Calculated properties

| Crystal | System | Theory | Remark | Thermochemical onset at 0 K [eV] |
|---|---|---|---|---|
| gas-phase dissociative ionization e⁻ + GeMe3(Me-amd) → GeMe3 + Me-amd⁺ (rearranged) + 2 e⁻ | Me-amd: N,N'-dimethylacetamidinato | PBE0-D3(BJ)//ωB97X-D3(BJ) | not checked against measurements | 11.44 |